Computed values

Al2Mo3Ru3 (space group R32) was studied in DFT (PBEsol), where its phonon-limited resistivity at 300 K equals 54.2 μΩ cm.
AlWTi2 (space group Fm-3m) was studied in r2SCAN meta-GGA, where its phonon-limited resistivity at 300 K equals 35.8 μΩ cm.
Within DFT (PBEsol), Ni2AuIn (space group P4/mmm) is found to have a phonon-limited resistivity at 300 K of 11.0 μΩ cm.
Within DFT (PBEsol), CuTiHf (space group P4/nmm) is found to have a phonon-limited resistivity at 300 K of 30.6 μΩ cm.
Al8Sr3Ba (space group P3m1) (with the lattice vectors of BaCa3Al8) was studied in r2SCAN meta-GGA, where its phonon-limited resistivity at 300 K equals 27.2 μΩ cm.
AgTi6Sb2 (space group P-62m) was studied in r2SCAN meta-GGA, where its phonon-limited resistivity at 300 K equals 78.9 μΩ cm.
Within r2SCAN meta-GGA, V2ScB6 (space group P6/mmm) is found to have a phonon-limited resistivity at 300 K of 11.1 μΩ cm.
AlNiWTi (space group F-43m) was studied in r2SCAN meta-GGA (remark: doubtful), where its phonon-limited resistivity at 300 K equals 90.3 μΩ cm.
Within r2SCAN meta-GGA, WV (space group P4/nmm) is found to have a phonon-limited resistivity at 300 K of 9.4 μΩ cm.
Rh3Ta4 (space group P6/mmm) was studied in DFT (PBEsol), where its phonon-limited resistivity at 300 K equals 36.0 μΩ cm.
Within DFT (PBEsol), BaMg2Cu (space group R3m) (on the lattice of BaMg2Au) is found to have a phonon-limited resistivity at 300 K of 29.4 μΩ cm.
Within r2SCAN meta-GGA, Y2NS (space group P6_3/mmc) (with the lattice vectors of Sc2NS) is found to have a phonon-limited resistivity at 300 K of 16.9 μΩ cm.
Within DFT (PBEsol), BaZnGa (space group C2/m) is found to have a phonon-limited resistivity at 300 K of 88.7 μΩ cm.
Within DFT (PBEsol), Cu2Sr2GeSi (space group P4mm) is found to have a phonon-limited resistivity at 300 K of 29.3 μΩ cm.
Within DFT (PBEsol), V2In (space group I4/mmm) is found to have a phonon-limited resistivity at 300 K of 16.2 μΩ cm.
Within DFT (PBEsol), Sr2PtZnN (space group P4/mmm) is found to have a phonon-limited resistivity at 300 K of 15.6 μΩ cm.
Within r2SCAN meta-GGA, InPt2Sc (space group I-4m2) is found to have a phonon-limited resistivity at 300 K of 14.3 μΩ cm.
Ag3Cu (space group Pm-3m) (with the lattice vectors of PdAg3) was studied in DFT (PBEsol), where its phonon-limited resistivity at 300 K equals 2.8 μΩ cm.
Al9LaCa2 (space group R-3m) was studied in DFT (PBEsol), where its phonon-limited resistivity at 300 K equals 31.9 μΩ cm.
Within r2SCAN meta-GGA, Pd2CaGe2 (space group I4/mmm) is found to have a phonon-limited resistivity at 300 K of 23.3 μΩ cm.
Ru7Ta (space group P-6m2) was studied in DFT (PBEsol), where its phonon-limited resistivity at 300 K equals 14.3 μΩ cm.
Within r2SCAN meta-GGA, ZnBe5 (space group F-43m) is found to have a phonon-limited resistivity at 300 K of 9.8 μΩ cm.
Ir2LaMgGe2 (space group P-3m1) was studied in r2SCAN meta-GGA, where its phonon-limited resistivity at 300 K equals 29.8 μΩ cm.
Within DFT (PBEsol), MoV2C2 (space group R-3m) is found to have a phonon-limited resistivity at 300 K of 30.9 μΩ cm.
Within DFT (PBEsol), AuSrBa2 (space group P4/mmm) is found to have a phonon-limited resistivity at 300 K of 42.1 μΩ cm.
Sc3Si5 (space group P-62m) was studied in r2SCAN meta-GGA, where its phonon-limited resistivity at 300 K equals 41.3 μΩ cm.
Within r2SCAN meta-GGA, Y4N3 (space group I4/mmm) is found to have a phonon-limited resistivity at 300 K of 34.0 μΩ cm.
Ta2ZrNbN4 (space group Pmm2) (with the lattice vectors of HfZrTa2N4) was studied in DFT (PBEsol), where its phonon-limited resistivity at 300 K equals 23.6 μΩ cm.
ZnV2N (space group P6_3/mmc) (with the lattice vectors of Ti2ZnN) was studied in r2SCAN meta-GGA, where its phonon-limited resistivity at 300 K equals 50.4 μΩ cm.
Within DFT (PBEsol), Nb4VN5 (space group Amm2) (remark: doubtful) is found to have a phonon-limited resistivity at 300 K of 38.2 μΩ cm.
Within r2SCAN meta-GGA, Zr2As (space group P-62m) (with the lattice vectors of Ti2As) is found to have a phonon-limited resistivity at 300 K of 73.6 μΩ cm.
Within DFT (PBEsol), AlPd (space group Pm-3m) (with the lattice vectors of PdCu) is found to have a phonon-limited resistivity at 300 K of 5.7 μΩ cm.